DFT results

La2Fe2O3S2 [I4/mmm] by r2SCAN (remark: doubtful: the average over energy may be far from the value at the Fermi level itself, and can even change the other way) => DOS near EF (about ±0.2 eV) 0.256 states/eV per atom
Si2SO3 [P1], P1 order with 42% unlike pairs by r2SCAN => enthalpy of formation -2.41 eV per atom